Ta(NMe2)5 adsorbed on fluorinated bixbyite In2O3(111), with 3.4 bridging F per nm², associative (non-dissociative) adsorption at 0.56 nm⁻² by r2SCAN+rVV10 (remark: a bond of the surface opens) => shortest bond from adsorbate N to surface In 2.32 Å, shortest bond from adsorbate Ta to surface F 2.10 Å, largest change in Ta-N bond length on adsorption 0.356 Å, largest change in C-N bond length on adsorption 0.040 Å